RPBE on r2SCAN+rVV10 geometries run on tetragonal PbTiO₃(001) film (space group P4mm) between two short-circuited RuO₂-terminated SrRuO₃(001) electrodes, single-domain PbO-terminated slab, 25 cation layers thick, cubic perovskite SrRuO₃ constrained to the slab's in-plane lattice, abrupt contacts (remark: the same calculation in HSE06 missed its lab check; carriers spilled into the film in r2SCAN+rVV10, so barriers and fields reflect a pinned band edge, not the interface) finished: electron barrier (interface that the polarization points away from) = 1.13 eV, electron barrier (interface that the polarization points toward) = -0.13 eV, hole barrier (interface that the polarization points away from) = 0.61 eV, hole barrier (interface that the polarization points toward) = 1.87 eV
LC-ωPBE-D3(BJ)/SMD//B3LYP-D4 with no outer waters run on aqueous conversion of [Zr(CO3)(OH)2(H2O)3] (pentagonal bipyramidal, singlet, ligand bound by 2 O) to [Zr(CO3)(OH)2(H2O)2] (trigonal prismatic, singlet, ligand bound by 2 O), balanced by liquid water; ligand, in any protonation state: carbonate (remark: not checked against measurements) finished: standard Gibbs energy change at 25 °C = 15.9 kJ/mol
r2SCAN+rVV10//rev-vdW-DF2 run on AlMo₃ (space group Pm-3n), (111) slab, outer planes as cut: Mo3/Al/Mo3/Al at depths of 0.0/0.7/1.4/2.1 Å (remark: not checked against measurements) finished: work function = 4.10 eV
r2SCAN+rVV10 run on octafluorocyclobutane adsorbed on hydroxylated monoclinic HfO2(-111), with 2.3 terminal OH, 2.3 bridging OH and 2.3 H2O per nm², coverage 0.76 per nm², intact finished: net Bader charge on the adsorbate = -0.04 e, vacuum level shift on adsorption = -0.15 eV